DFT results

We ran DFT-PBEsol on interfacial In in the Ir(111)/Ti-TiN(111) coincidence interface (Ti-terminated TiN) (one solute atom per 1.02 nm², matched at 16:13 surface cells, rotated by 13.9°, TiN strained by 0.8% and 0.8%) (remark: the same calculation in r2SCAN missed its lab check; an idealized interface, with no sites tried inside the TiN; the conductor would break within itself first) and found that its Rice-Wang change in the work of separation per solute atom (negative if embrittling) (solute on the TiN fracture surface) is -0.79 eV. When interstitial C at the Al3Sc(111)/N-terminated wurtzite AlN(000-1) coincidence interface (one solute atom per 1.16 nm², matched at 4:13 surface cells, rotated by 13.9°, AlN strained by 3.2% and 3.2%) is calculated with RPBE (remark: the same calculation in r2SCAN missed its lab check; an idealized interface, with no sites tried inside the AlN; the conductor would break within itself first; the fracture surfaces are metastable; includes a transfer of charge that parted faces wouldn't have), the Rice-Wang change in the work of separation per solute atom (negative if embrittling) (solute on the AlN fracture surface) is -1.31 eV. When interfacial Mg at coincident Ru(0001)/3C-SiC(111) (Si-terminated) (one solute atom per 0.76 nm², matched at 4:3 surface cells, rotated by 30°, SiC strained by 1.4% and 1.4%) is calculated with RPBE (remark: the same calculation in r2SCAN missed its lab check; an idealized interface, with no sites tried inside the SiC), the Rice-Wang change in the work of separation per solute atom (negative if embrittling) (solute on the Ru fracture surface) is -0.47 eV. When magnesium substituting for silicon at the (211) twin boundary in C11b WSi2 (one solute atom per 0.85 nm²) is calculated with RPBE (remark: not checked against measurements), the Rice-Wang change in the work of separation per solute atom (negative if embrittling) (solute at its most stable site on either fracture surface) is 0.52 eV.